| Formula | Symmetry | Case | Theory | Depth of Ce³⁺'s 5d level below the conduction band [eV] |
|---|---|---|---|---|
| BaGd4Si3O13 | P63 | site: Gd2 | PBEsol, at the excited state's structure | 0.57 |
| Y2Be2SiO7 | P21 | site: Y1 | r2SCAN+U, at the excited state's structure | 1.32 |
| tetragonal CaGd2Al4SiO12 | I41/acd, tetragonal | site: Ca | PBEsol, at the excited state's structure | 1.19 |
| triclinic LaAlBr6 | P-1, triclinic | - | r2SCAN+U, at the excited state's structure | 0.75 |
| Sr2Si5N8 | Pmn21 | - | PBEsol, at the excited state's structure | 1.31 |